First-principles data

With r2SCAN with a full core hole, we obtain for an O atom (of a hydroxyl; neighbours Ga at 2.02 Å (which has 5 O), Zn at 2.07 Å (5 O), In at 2.23 Å (5 O); H at 0.974 Å; 0.97 Å from the defect) at interstitial H (charge +1; as a hydroxyl; nearest metals Zn at 2.6 Å, Ga at 2.7 Å, In at 2.7 Å, Zn at 2.7 Å and Zn at 2.8 Å) in melt-quenched amorphous InGaZnO₄ (quench rate 270 K/ps) (spectrum broadened by 1 eV, photon energies calibrated using the experimental ZnO peak) (remark: not checked against measurements; a learned potential made the glass) a cross section at the 1st of 3 maxima in the O K-edge NEXAFS spectrum of 1.21 Mb, a σ_peak (O K-edge, 2nd of 3 peaks) of 1.15 Mb and a peak absorption cross section σ_peak at the oxygen K edge (3rd peak out of 3) of 0.42 Mb.
Calculations on the reaction O-H* + Hf(NMe2)4 → O-Hf(NMe2)3* + HNMe2 (Hf(NMe2)4 = tetrakis(dimethylamido)hafnium) at a full inhibitor layer of acetic acid (bound by AcOH + OH* → C2H3O2* + H2O; 0.7 per nm²) on methylated a-SiO₂ (SiOCH model) with 2.8 Si-CH₃ and 1.4 OH per nm² (1.45 nm² of surface per supercell) with r2SCAN+rVV10 (remark: not checked against measurements; one patch of a glass that a learned potential made; the slab may have a lower form) yield a reaction energy to the adsorbed products, relative to the separated reactants of -1.51 eV and a ΔE_rxn (separated reactants → separated products) of -0.75 eV.